Simulation summary

1. ScVCl8 (scandium vanadium chloride) [P2, no. 3]: PBE+D3(BJ) lowest Γ-point phonon frequency excluding acoustic modes (imaginary reported as negative) 39.11 cm^-1
2. CdPb3SeTe3 [Pmmm, no. 47]: GFN1-xTB (tight binding) lowest Γ-point phonon frequency excluding acoustic modes (imaginary reported as negative) -75.29 cm^-1
3. Al4As3Sb [Pmm2]: DFT (PBE) lowest Γ-point phonon frequency excluding acoustic modes (imaginary reported as negative) 67.74 cm^-1
4. Co2AgCu [R3m]: EAM (force field) lowest Γ-point phonon frequency excluding acoustic modes (imaginary reported as negative) 59.92 cm^-1